O3-NaTiO2 [R-3m], (11-20) surface, 6.0 Å film
functional: PBE
average nearest-neighbor distance: 2.042 Å
z_max − z_min of the slab's atomic positions: 5.045 Å
shortest interatomic contact: 1.911 Å

ordered Si₀.₅Ge₀.₅ [Pmma]
functional: GFN1-xTB (tight binding)
volume: 23 Å³ per atom